Within r²SCAN, the (110) surface of CoNi3Al3 in Imm2 (10.5 Å film) is found to have a magnetic moment of 0.25 μB/atom.
Within DFT-LDA, ZrFe4SiGe in Cmmm is found to have a magnetic moment of 0.57 μB/atom.